* bare m-HfO2(-111) surface, surface Hf atom (bonded to 5 O, and to F of the adsorbate; 1.4 Å below the adsorbate-free surface's top heavy atom) beside reacted XeF2 (split into Xe (on Hf) and 2 × F (on Hf)), coverage 0.76 per nm²: PBEsol ΔSCF on r²SCAN+rVV10 geometries (remark: its lab check passed, but had no case like this; its calibration, in a metal, may not carry over; other products may be lower; less sure for a transition metal in a compound) Hf 4f7/2 XPS binding energy referred to the vacuum level of the surface before adsorption and calibrated to a single measured peak 21.32 eV